First-principles data

AgBiS2 in R-3m, (11-20) surface, 4.1 Å film
functional: PET-OMat-S+D3(BJ) (machine-learned potential)
specific surface energy: 0.31 J m-2

Re3MoS5Se3 in Pm
functional: PET-OMat-S (machine-learned potential)
remark: doubtful: it includes the strain energy of another functional's geometry
alloy formation enthalpy from the Pm parent compounds Mo4S5Se3 and Re4S5Se3: 15.08 meV/atom

CuFeCl4 in C2/m
functional: rev-vdW-DF2
formation enthalpy: -0.77 eV/atom

TaNbAsP(100) slab in Imm2, 6.7 Å film
functional: RPBE
average DOS within approximately ±0.2 eV of the Fermi level: 0.647 states/eV per atom